DFT-r2SCAN run on ordered CaIn0.5Al0.5 [Amm2] finished: ε2 at 0.5 eV excluding the intraband (Drude) term = 10, ε2 at 0.75 eV excluding the intraband (Drude) term = 12, ε2 at 1 eV excluding the intraband (Drude) term = 13, ε2 at 1.25 eV excluding the intraband (Drude) term = 27, ε2 at 1.5 eV excluding the intraband (Drude) term = 28, ε2 at 2 eV excluding the intraband (Drude) term = 15